Simulation summary

Within r2SCAN+rVV10, the etch step *InF4 + HCl(g) → *InF4-Cl + H (on 1 F) (HCl splitting its H-Cl bond) on fluorinated bixbyite In2O3(111), with 10.1 F per nm² (1.78 nm² cell) (remark: not checked against measurements; a barrierless path may exist; the surface has many forms, and lower ones may exist) is found to have an E_act (adsorbed reactants → TS) of 0.04 eV and a ΔE‡ measured from the separated reactants of -0.41 eV.
Within HSE06-D3(BJ)//r2SCAN+rVV10, the reaction NH2N(CH3)2(g) → NH2* + N(CH3)2* (dissociative adsorption; NH2 goes to the N rest atom and N(CH3)2 to the Al adatom) at an adatom and the nearest rest atom (bare Al and bare N) on clean AlN(000-1) with a 2×2 Al-adatom reconstruction (lateral cell area of 1.00 nm²) (remark: r2SCAN+rVV10 missed its lab check on barriers) is found to have a barrier height referenced to the adsorbed state of 1.84 eV and an apparent barrier referenced to separated reactants of -0.71 eV.
Within rev-vdW-DF2 on r2SCAN+rVV10 geometries, the reaction Si-OH + H2S → Si-SH + H2O of one molecule with one Si-OH bond in a-SiO2 (1 OH per 6 Si, Si36O75H6 supercell) (bond with the minimum transition-state energy among those sampled) (remark: barely checked against measurements; the glass is a bond-switching model; probably about 0.2 eV too low, to judge by coupled cluster on molecules) is found to have an E_act with respect to the molecule's most favorable state next to the bond of 1.53 eV.
Within r2SCAN+rVV10, the reaction TiCl3* → TiCl2* + Cl* (further dissociation; following TiCl4 → TiCl3* + Cl*; the grafted Ti is bonded to four W of the surface) on bare W(110) surface (lateral cell area of 1.13 nm²) (remark: not checked against measurements; no saddle was found; the starting surface has a lower form) is found to have an activation barrier relative to the start of the reaction pathway of 0.00 eV and an Ea,overall (largest energy increase from any state to a later one) of 0.05 eV.
The reaction O-H* + GeCl4 + MeNH2 → O-GeCl3* + MeNH2·HCl (first ligand exchange) on (101) surface of α-cristobalite SiO2 with 4.9 Q³ silanols per nm² (lateral cell size 1.63 nm²) was studied in r2SCAN+rVV10 (remark: this method missed its lab check on barriers), where its E_act (adsorbed reactants → TS) equals 0.32 eV, its E(TS) − E(separated reactants) equals -1.09 eV, its backward activation energy from the adsorbed product complex equals 0.86 eV and its overall Ea (max. rise from any state to a later state, incl. desorption) equals 1.43 eV.
The etch step *GaF2 + HF(g) → *GaF2-F + H (on 1 As), where F is shared with Ga (HF splitting its H-F bond; once the site has reacted with 2 HF) on bare (110)-oriented GaAs substrate (1.35 nm² slab model) was studied in RPBE//r2SCAN+rVV10 (remark: not checked against measurements; a barrierless path may exist; the molecule first splits at other atoms), where its ΔE‡ from an intermediate equals 0.58 eV, its ΔE‡ measured from the separated reactants equals -0.07 eV and its backward barrier from a reaction intermediate equals 0.57 eV.
Within ωB97M-V//r2SCAN+rVV10 with a CCSD(T) cluster correction, the reaction O-H* + AlMe3 → O-AlMe2* + CH4 (first ligand exchange) on Si0.5Ge0.5(100), with OH on each dimer's Si and H on its Ge, on alternate sides of the row (1.22 nm² cell) (remark: r2SCAN+rVV10 missed its lab check on barriers; one random arrangement of the alloy) is found to have a barrier height referenced to the adsorbed state of 0.78 eV, an apparent barrier referenced to separated reactants of -0.67 eV and a backward barrier from the adsorbed products of 1.68 eV.
The etch step *OH + *OH → *O + H2O(g) (H2O forming from OH and a neighbouring OH; once the site has reacted with 2 HCl) on ZrO2(-111) (monoclinic phase, bare surface) (A = 1.33 nm² per surface cell) was studied in RPBE//r2SCAN+rVV10 (remark: not checked against measurements; the initial surface may have a lower form), where its activation energy equals 1.51 eV and its backward barrier from the adsorbed product state equals 0.77 eV.
Within rev-vdW-DF2//r2SCAN+rVV10, the reaction F* + H* → HF(g) (recombinative desorption) at the two atoms of one dimer (C-F and C-H) on otherwise H-covered diamond(001)-2×1 (lateral cell area of 1.01 nm²) (remark: r2SCAN+rVV10 missed its lab check on barriers) is found to have an activation energy of 3.19 eV and a backward barrier from the adsorbed products of 0.70 eV.
The reaction MeOH → OMe* + H* (dissociative adsorption) on bare monoclinic HfO2(-111) (1.31 nm² cell) was studied in HSE06-D3(BJ)//r2SCAN+rVV10 (remark: r2SCAN+rVV10 missed its lab check on barriers), where its E_act (adsorbed reactants → TS) equals 0.27 eV, its E(TS) − E(separated reactants) equals -1.21 eV and its energy barrier in the reverse direction equals 0.31 eV.
The ligand transfer F* + AlH(CH3)2 → H* + AlF(CH3)2, which hands H to a top Ga atom (originally bonded to 5 F) on five-coordinate site of GaF3(01-12) (A = 2.01 nm² per surface cell) was studied in RPBE//r2SCAN+rVV10 (remark: r2SCAN+rVV10 missed its lab check on barriers; a barrierless path may exist; a higher saddle may lie on the way; a lower path may exist; the saddle covers only a later part of the step; the saddle may be that of another motion), where its E(TS) − E(adsorbed state) equals 0.48 eV, its energy of the TS referenced to the separated reactants equals -1.27 eV and its overall activation barrier including product desorption (maximum energy increase from any state to a subsequent one) equals 0.79 eV.
The etch step (*Ge)SiH(OH)2 + HF(g) → *GeH + SiHF(OH)2(g) (HF breaking the last Si-Ge back bond) on hydrogen-terminated germanium (111) with one Ge-H bond per top-layer atom (1.25 nm² slab model) was studied in HSE06-D3(BJ)//r2SCAN+rVV10 (remark: r2SCAN+rVV10 missed its lab check on barriers), where its E_act (adsorbed reactants → TS) equals 1.60 eV, its ΔE‡ measured from the separated reactants equals 1.16 eV and its backward barrier from the surface-bound products equals 2.37 eV.
Within r2SCAN+rVV10, the reaction SiHCl3(g) → SiHCl2* + Cl* (dissociative adsorption) at the two atoms of one dimer (bare Si and bare Si) on otherwise H-covered 3C-SiC(001)-2×1 (1.52 nm² cell) (remark: this method missed its lab check on barriers) is found to have a barrier height referenced to the adsorbed state of 0.03 eV, an apparent barrier referenced to separated reactants of -0.48 eV, a reverse barrier height Eb,rev of 2.46 eV and an Ea,overall (largest energy increase from any state to a later one) of 0.03 eV.
Within rev-vdW-DF2//r2SCAN+rVV10, the reaction H2O(g) + CH3* → OH* + CH4(g) (exchange with a surface group; the molecule's H atom bonds to the surface group's C atom, and the rest of the molecule stays on the surface) at a surface Ga atom on otherwise H-covered GaN(0001) (H on three top atoms in four, a neighbouring Ga bears H, 1.05 nm² cell) (remark: not checked against measurements) is found to have a barrier height referenced to the adsorbed state of 0.81 eV, an apparent barrier referenced to separated reactants of -0.37 eV and a backward barrier from the adsorbed products of 0.46 eV.
Within PBE0-D3(BJ) on r2SCAN+rVV10 geometries, the reaction Ga-O + H2O → Ga-OH + H-O of one molecule with one Ga-O bond in InGaZnO4 with an amorphous structure (at a representative 1.84 Å Ga–O bond, with the attacked Ga coordinated by 4 O, and the leaving O by 2 Ga and 1 Zn at 118° and 122° to that bond) (remark: barely checked against measurements; a learned potential made the glass; other bonds change too; probably about 0.2 eV too low, to judge by coupled cluster on molecules; the search is unsure in glasses with a metal; includes the molecule's move from another atom, where it may react more easily; the attacked bond doesn't fully break) is found to have an E_act with respect to the molecule's most favorable state next to the bond of 0.23 eV.
Within rev-vdW-DF2 on r2SCAN+rVV10 geometries, the reaction La-O + CH3OH → La-OCH3 + H-O of one molecule with one La-O bond in La2Si2O7 with an amorphous structure (one bond selected for low TS and product energies, r = 2.16 Å, CN(attacked La) = 6 O, CN(leaving O) = 3 La, angles to the bond at the leaving atom 127° and 138°) (remark: barely checked against measurements; a learned potential made the glass; other bonds change too; probably about 0.2 eV too low, to judge by coupled cluster on molecules; the search is unsure in glasses with a metal; the attacked bond doesn't fully break; the starting state may be no true minimum) is found to have an E_act with respect to the molecule's most favorable state next to the bond of 0.74 eV.